Simulation summary

## corundum (aluminium oxide), Cu_Al center, charge 0, spin 1, about C3 symmetry, nucleus: Al with 6 O at 1.84 to 1.98 Å, 3.24 Å from the atom with the most spin, mean of 3 alike
DD-PBE0 on HSE06 geometries results
²⁷Al quadrupolar coupling constant: 2.16 MHz
∫(ρ↑ − ρ↓) dV over the atom's Voronoi cell: 0.000 electrons

## aluminium nitride (AlN), C_Al center, charge +2, spin 1/2, about Cs symmetry, nucleus: Al with 4 N at 1.87 to 1.90 Å, 1.9 Å from the atom with the most spin
PBEsol on HSE06 geometries results
²⁷Al quadrupolar coupling constant: 4.81 MHz
∫(ρ↑ − ρ↓) dV over the atom's Voronoi cell: 0.003 electrons